DFT-r2SCAN predicts that Tl2TeS in Fmmm has a ΔE_f of -0.3 eV/atom.

DFT-r2SCAN gives Al₂MgSiN₄ in Pmn2₁, #31 (temperature: 300) a phonon thermal conductivity κ_ph in the direction where it is highest, from the Boltzmann equation with r2SCAN at 300 K of 105.92 W/mK, an isotopically pure average lattice thermal conductivity at 300 K (r2SCAN, BTE) of 106.34 W/mK, a r2SCAN BTE 4ph share of heat-carrying phonon scattering at T = 300 K of 2.0 %, a Λ_50 at 300 K (phonon BTE, r2SCAN) of 264.3 nm, a lattice thermal conductivity along the a axis at 300 K from the Boltzmann transport equation with r2SCAN of 101.34 W/mK and a κ_lat,b (300 K, BTE, r2SCAN) of 98.38 W/mK.

r2SCAN+rVV10 predicts that the AlIn₄N₅(010) surface in Cmc2₁, #36 has an ionisation energy of 5.4 eV.

DFT-HSE06 gives Pb3LaTiNb3O14 in P1 a theoretical minimum vertical gap between the valence and conduction bands of 2.81 eV and a theoretical band gap with SOC of 2.73 eV.

DFT-r2SCAN predicts that SnCdKRb in Pmmn, #59 has a theoretical VBM–CBM gap of 0.3 eV.

DFT-r2SCAN gives MnCrSi₄ in P6₂22, #180 a volume per atom of 12 Å³ per atom.

r2SCAN+rVV10 predicts that Ga4Hf4N4S3 in P-3m1 has a net magnetic moment μ of 0.0 Bohr magnetons per atom.

strained cells' levels (r2SCAN, without spin-orbit coupling) gives Bi₃Zn₈Sb₁₃ in P1, #1 (temperature: 600, bands: hse06, carriers: electrons, doping: 19) a CBM deformation potential E_def of 1.5 eV.

r2SCAN+rVV10 predicts that chalcopyrite CdSiAs₂ in I4̄2d, #122 has an incompressibility of 71 GPa.

DFT-r2SCAN predicts that Re₂WTa in Fm3̄m, #225 has a net magnetic moment μ of 0.0 Bohr magnetons per atom.

DFT-r2SCAN predicts that the InRhMg(111) surface in P4₂/mmc, #131 has a work function of 3.9 eV.

DFT-r2SCAN gives PtMnGe in F4̄3m, #216 a median-to-maximum ratio of the plasma frequencies along the three principal axes of 1, a planar-surface α_s of 43 %, a visible light transmittance of a film 10 nm thick of 47 %, a localised surface plasmon Q factor (−ε_1/ε_2) for 633 nm light of 0.00, a reflectivity at 633 nm of 32 % and a polarised reflectance contrast ΔR at 633 nm of 0 points.

DFT-r2SCAN gives OsRuRe₈ in Amm2, #38 (wavelength: 633, thickness: 10) a CIELAB b* of -2, a C* (CIE L*C*h) of 2, a planar-surface α_s of 35 %, a visible light transmittance of a film 10 nm thick of 18 %, a hyperbolic bandwidth of 0.00 eV and a polarised reflectance contrast ΔR at 633 nm of 10 points.

r2SCANh gives La2WO6 in P31c (remark: without LO-TO splitting) a top zone-centre optical mode of 811 cm⁻¹.

isotropic Eliashberg theory in r2SCAN predicts that V₃Ti₂C₅ in C2/m, #12 has an isotropic Eliashberg T_c of 6.3 K.

DFT-PBEsol gives the Cr₅C₄N(010) surface in Amm2, #38 (ISPIN = 1) a γ_surf of 3.9 J/m2.

DFT-HSE06 gives Ag2ZnTiTe4 in I-42m a theoretical minimum vertical gap between the valence and conduction bands of 1.41 eV.

isotropic Eliashberg theory in r2SCAN gives BeScB₂ in P3̄m1, #164 (spin-orbit: if heavy) an isotropic Eliashberg T_c (r2SCAN, SOC-corrected where applicable) of 4.0 K.

DFT-r2SCAN gives MgAg₂GeTe₄ in I4̄2m, #121 a shear modulus of elasticity of 14 GPa and a modulus of elasticity in tension of 37 GPa.

DFT-r2SCAN predicts that ZnCs₂Te₂ in Ibam, #72 (temperature: 300) has a phonon thermal conductivity κ_ph in the direction where it is highest, from the Boltzmann equation with r2SCAN at 300 K of 1.22 W/mK, an isotopically pure average lattice thermal conductivity at 300 K (r2SCAN, BTE) of 0.72 W/mK, a r2SCAN BTE 4ph share of heat-carrying phonon scattering at T = 300 K of 10.1 %, a Λ_50 at 300 K (phonon BTE, r2SCAN) of 18.3 nm, a lattice thermal conductivity along the a axis at 300 K from the Boltzmann transport equation with r2SCAN of 0.54 W/mK and a κ_lat,b (300 K, BTE, r2SCAN) of 0.40 W/mK.

DFT-r2SCAN predicts that HgGa2S2 in P-6m2 has a volume per atom of 25 Å³ per atom.

DFT-r2SCAN predicts that NiCaO₂ in R3̄m, #166 has a mean linear thermal expansion coefficient at 300 K within the full quasi-harmonic approximation (r2SCAN) of 12.1 ppm/°C and a percentage of the positive CTE contribution offset by negative-Grüneisen modes at 300 K (r2SCAN) of 0.00 %.

anisotropic Eliashberg theory in r2SCAN predicts that TiZr₃N₄ in R3̄m, #166 has an anisotropic Eliashberg T_c (r2SCAN, with any spin-orbit correction) of 13.4 K.

DFT-r2SCAN gives Tb₃PSe₂ in Immm, #71 a lowest principal plasma energy of 3.69 eV, a median-to-maximum ratio of the plasma frequencies along the three principal axes of 0.91, a planar-surface α_s of 48 %, a visible light transmittance of a film 200 nm thick of 4 %, a localised surface plasmon Q factor (−ε_1/ε_2) for 555 nm light of 0.00 and a reflectivity at 555 nm of 10 %.